We ran PBE0-D3(BJ)//ωB97X-D3(BJ) on gaseous NiMe2(cod) (name: (1,5-cyclooctadiene)dimethylnickel) (remark: not checked against measurements) and found that its AIE (cation rearranges) is 4.92 eV and its anion vertical detachment energy is 1.90 eV.

We ran CCSD(T)//ωB97X-D3(BJ) on gaseous CrF5 (name: chromium pentafluoride) (remark: not checked against measurements; a ground state's spin is unsure; this method's vertical and adiabatic electronic energies are in an impossible order, so at least one is poor) and found that its IE_ad (cation made up of loosely associated fragments) is 13.06 eV.

When gaseous Co(NO)(PMe3) (name: nitrosyl(trimethylphosphine)cobalt) is calculated with ωB97M-V//ωB97X-D3(BJ) (remark: not checked against measurements; spin-contaminated; a ground state's spin is unsure), the adiabatic ionization potential is 5.84 eV.

We ran ωB97M-V//ωB97X-D3(BJ) on gaseous ScCl2(thf) (name: dichloro(tetrahydrofuran)scandium) (remark: not checked against measurements) and found that its adiabatic ionization potential is 5.87 eV.